DFT results

At the SOGGA11 level, In2Al2N3Sb (Pm, monoclinic) shows an electronic density of states near the Fermi level (within about 0.4 eV) of 0.212 states/eV per atom.
At the optPBE-vdW level, GaAl2As3 (I-4m2, tetragonal) (uniaxial [001] strain of -2%) shows an energy relative to the unstrained structure of 2.135 meV atom⁻¹ and a σ (uniaxial, tension positive) of -1.381 GPa.
At the DFT (PBEsol) level, LaScO2S (P4mm) shows an electron effective mass of 0.88 m_e.
At the DFT (PBEsol) level, In4Ga2N5As (P3m1) shows a bulk modulus B of 118 GPa.
According to r2SCAN meta-GGA, VPd2Au (P4/mmm, tetragonal) (uniaxial [100] strain of +1.5%) (remark: without LO-TO splitting) has a highest optical phonon frequency at Γ of 268 1/cm.
At the DFT (PBEsol) level, InGa2AlP4 (P-42m, tetragonal) ((001) biaxial strain, ε = +0.5%) shows a lowest Γ-point phonon frequency excluding acoustic modes (imaginary reported as negative) of 78.60 1/cm.
At the MACE-MPA-0 (machine-learned potential) level, Ti2AlAg (P4/mmm, tetragonal) shows a C44 of 90.63 GPa, a Poisson's ratio νH in the Hill approximation of 0.320, a longitudinal sound speed in the polycrystalline material of 5.574 km/s, a transverse acoustic velocity vT in polycrystalline form of 2.868 km/s and a Debye temperature (elastic) of 375.4 K.
At the DFT-LDA level, NaLiSe (P4/nmm, tetragonal) (remark: doubtful) shows a harmonic mean of the directional hole effective masses of 0.552 m_e.
According to r2SCAN meta-GGA, Al2Ir (Pmmm, orthorhombic) has an atomic volume of 14.1 Å^3/atom.
At the AM05+U level, Gd3ScO (Pm-3m, cubic) (remark: not the ground state) shows a C44 of 51.80 GPa, a highest spin magnetic moment among all atomic sites of 7.007 μB, a Poisson's ratio νH in the Hill approximation of 0.256, a longitudinal sound speed in the polycrystalline material of 3.960 km/s, a transverse acoustic velocity vT in polycrystalline form of 2.268 km/s and a Debye temperature (elastic) of 263.6 K.
At the r2SCAN meta-GGA level, Hf4GaP (I422, tetragonal) shows an atomic volume of 18.5 Å^3/atom.
According to HSE06@PBE, LiBaBi (P-6m2) has a calculated direct gap Eg,dir of 0.923 eV.